First-principles data

## Na2MnGeO4 [Pc, #7], start: HSE06
DFT (HSE06) results
HSE06 starting-point band gap for G0W0: 3.37 eV

## BaZrTeO6 [P-31c, #163], (0001) surface plane
r2SCAN meta-GGA results
surface energy per unit area: 0.7 J/m2

## BaAg2GeS4 [I-42m]
derived from a search for surface states (r2SCAN) results
remark: may differ on a face or cut of like energy
semi-local surface gap normalised to the bulk value, E_g,surf/E_g,bulk: 100 %

## RbSbSe2 [P-1, #2]
HSE06 hybrid DFT results
computed lowest direct bandgap: 2.28 eV

## Cu3PS4 [Pmn21]
an optimally tuned hybrid (PBE-based) results
short-range HFX fraction α_SR (tuned): 24.3 %
Wannier function spread (tuning orbital): 3.50 Å²

## Zr5Ga3C [P63/mcm, #193], (10-12) surface plane
r2SCAN meta-GGA results
surface energy per unit area: 1.9 J/m2

## Zr2Ir3Si4 [Cmce]
DFT (PBEsol) results
average surface energy of the equilibrium crystal shape: 2.10 J/m2
Wulff area fraction of the main facet family: 28 %
Wulff shape flatness: 1.04
degree of elongation of the equilibrium particle shape: 1
sphericity of the Wulff shape: 0.96
formation energy E_f of 5 nm NPs: -0.757 eV/atom

## GaGe2Bi [I-42d, #122]
a learned potential, on slabs that it relaxed and DFT didn't results
average surface energy of the equilibrium crystal shape from slabs relaxed with a machine-learned potential rather than DFT: 0.712 J/m2
fractional contribution of the dominant facet family to the Wulff surface area, using MLFF-relaxed rather than DFT-relaxed slabs: 49 %
equilibrium crystal shape (ECS) flatness (slabs relaxed by ML potential, not DFT): 1
equilibrium morphology elongation (slabs optimised with an ML potential, not with DFT): 1.01
Wulff particle sphericity Ψ (surface slabs relaxed by a machine-learning force field, not DFT): 0.95

## Ti4GeN3 [P63/mmc, #194], (10-10) surface plane
r2SCAN+rVV10 results
surface energy per unit area: 2.1 J/m2

## ZnIn2SnO6 [Ibca, #73], elements: metals
r2SCAN meta-GGA results
E_form of the lowest-energy stoichiometric antisite pair: 0.15 eV

## MgCdZn2O4 [I-42m]
HSE06 hybrid DFT results
formation energy from the elements: -1.7 eV/atom

## Zn4TeS3 [Pmm2, #25]
HSE06+D3 results
cell volume per atom: 21 Å³ per atom

## ScTi9N9 [P-1, #2], (103) surface plane
r2SCAN meta-GGA results
surface energy per unit area: 1.6 J/m2

## Zr36TaGe17N18 [P-6m2, #187]
DFT (PBEsol) results
formation energy from the elements: -1.3 eV/atom

## Ca5Pt2Sb [I4/mcm, #140]
r2SCAN meta-GGA results
surface energy of the most stable facet and termination: 0.41 J/m2
work function Φ for the most stable facet and termination: 2.72 eV

## SrMgF4 [Cmc21]
r2SCAN meta-GGA results
formation energy from the elements: -4.0 eV/atom

## Pr5CoSb2 [Pnma, #62]
r2SCAN+rVV10 results
formation energy from the elements: -0.8 eV/atom

## Mg4RuIn8Sn3As16 [I-4m2, #119]
HSE06 hybrid DFT results
computed E_g: 1.1 eV

## melilite-type Ba2MgGe2O7
HSE06 hybrid DFT results
computed lowest direct bandgap: 5.61 eV
computed E_g (with SOC): 5.47 eV

## Cu8Au(BC4N4)7(CN)4 [P-42m]
HSE06 hybrid DFT results
computed lowest direct bandgap: 2.92 eV

## Cd24Zn7CrO32 [Cm, #8]
r2SCAN meta-GGA results
B_0: 112 GPa

## spinel ZnSc2O4
r2SCAN+rVV10 results
formation energy from the elements: -3.2 eV/atom

## AlGeTe3 [P-31m, #162]
HSE06 hybrid DFT results
computed lowest direct bandgap: 1.79 eV

## CaLaAuSi3 [P6/mmm, #191]
r2SCAN meta-GGA results
average surface energy of the equilibrium crystal shape: 1.00 J/m2
Wulff shape flatness: 1.07
degree of elongation of the equilibrium particle shape: 1
sphericity of the Wulff shape: 0.92
formation energy E_f of 5 nm NPs: -0.601 eV/atom